Simulation summary

Cs2PoCl2Br4 [I4/mmm], (101) surface, 6.3 Å film / PBEsol / surface energy: 0.06 J/m²
half-Heusler ZrIrAs [F-43m], neutral As-on-Zr antisite, 48-atom cell / LAK / calculated largest energy gap near the Fermi level: 0.512 eV / calculated energy of the lowest unoccupied state relative to the highest occupied state: 0.000 eV
monoclinic Bi$_{3}$PS$_{3}$ [P2$_{1}$/m], neutral bismuth monovacancy (V$_{\mathrm{Bi}}$) (next to 3 P and 3 S), 28 atoms per supercell / PBEsol / calculated largest energy gap near the Fermi level: 0.410 eV / calculated energy of the lowest unoccupied state relative to the highest occupied state: 0.000 eV
rhombohedral Ga$_{4}$Al$_{2}$PAs$_{5}$ [R3] / HSE06 / calculated largest energy gap near the Fermi level: 1.670 eV / calculated energy of the lowest unoccupied state relative to the highest occupied state: 1.670 eV
monoclinic Sc$_{5}$NO$_{5}$(100) surface [C2/m], slab thickness = 14.0 Å / LDA / average DOS within approximately ±0.2 eV of the Fermi level: 0.424 states/eV per atom
monoclinic Ag$_{2}$Ga$_{2}$STe$_{3}$ [C2] / rSCAN (remark: doubtful: it includes the strain energy of another functional's geometry) / heat of formation: -0.40 eV per atom
monoclinic TaSn$_{3}$S$_{4}$Se$_{4}$ [Pm] / rVV10 / lowest q = 0 optical phonon frequency ν$_{opt}$ (minus sign if imaginary): 47.36 cm^-1
monoclinic Cs$_{5}$H$_{4}$Br(010) surface [C2/m], slab thickness = 9.1 Å / r2SCAN / ionization potential (IP): 3.34 eV
A15 Zr3Au [Pm-3n], neutral Au-on-Zr antisite, 32-atom cell / PBEsol / average DOS within approximately ±0.4 eV of the Fermi level: 0.961 states/eV per atom
tetragonal BaPdCuGa$_{2}$(110) surface [P4/nmm], slab thickness = 10.9 Å / PET-OMat-S (machine-learned potential) / surface energy: 0.65 J/m²
tetragonal AgIn$_{5}$Sb [I4mm] / HSE12s / average DOS within approximately ±0.2 eV of the Fermi level: 0.424 states/eV per atom
rhombohedral Zn$_{4}$SSe$_{2}$Te(11$\bar{2}$0) surface [R3m], slab thickness = 4.0 Å / PBEsol / surface energy: 0.29 J/m²
AsSe2 [C2/m], sheet, 2 layers / r²SCAN+D3(BJ) / cleaving energy: 0.39 J/m²
orthorhombic Au$_{6}$Sn$_{2}$BiSb$_{3}$ [Amm2] / r²SCAN+SOC (remark: doubtful: it includes the strain energy of another functional's geometry) / excess enthalpy over a mechanical mixture of I4/mmm Au$_{3}$SnSb$_{2}$ and I4/mmm Au$_{3}$SnBi$_{2}$: 2.172 meV/atom
orthorhombic Ca$_{2}$Ir$_{3}$PtSi$_{4}$ [C222], aluminum atom occupying a silicon lattice site (Al$_{\mathrm{Si}}$) (site 2 of 3), site fraction 1/12 / PBEsol / energy of substitution: 0.11 eV
hexagonal Zr$_{4}$InC$_{2}$S [P$\bar{6}$m2], neutral sulfur monovacancy (V$_{\mathrm{S}}$), 32 atoms per supercell / r2SCAN / average DOS within approximately ±0.4 eV of the Fermi level: 0.282 states/eV per atom